Q: What does GGA-PBEsol give for Ni3PtGe2Si2 (P4mm)?
A: The lattice constant a is 3.265 Å, the c-axis lattice parameter is 9.667 Å, the ρ is 9.227 g/cm^3, the mean NN distance is 2.358 Å and the average nearest-neighbor distance around Ni (CN = 6) is 2.439 Å.

Task: estimate the r²SCAN result for CuScSrTe3 (Cmcm).
Answer: lattice constant a 4.260 Å, length of lattice vector b 14.38 Å and c-axis lattice parameter 10.99 Å